First-principles data

At the r2SCAN+D4 level, UO<sub>3</sub> [P6<sub>3</sub>/mmc] shows an energy of formation of -3.20 eV/atom. Experiment gives UO3 (orthorhombic) a formation enthalpy of -1223.8 kJ/mol (298 K).
At the r2SCAN+rVV10 level, CdSeO<sub>4</sub> [Pmn2<sub>1</sub>] shows an energy of formation of -1.03 eV/atom. When CdSeO4 (phase not stated) is measured, the formation enthalpy is -633 kJ/mol (single crystal, 298 K).
At the r2SCAN level, ScNbO<sub>4</sub> [C2] shows an energy of formation of -3.32 eV/atom.
According to r2SCAN+rVV10, K<sub>2</sub>(N<sub>3</sub>)Cl [R-3m] has an energy of formation of -0.89 eV/atom.